Computed values

[HSE06 hybrid DFT] Zr2Co2Sn in No. 65, (110) face, 14.9 Å film (remark: doubtful: it includes the strain energy of another functional's geometry): γ_surf = 1.90 J m⁻²
[HSE06 hybrid DFT] Ti2AgAl3 in No. 65, (010) face, 12.4 Å film (remark: doubtful: it includes the strain energy of another functional's geometry): γ_surf = 2.04 J m⁻²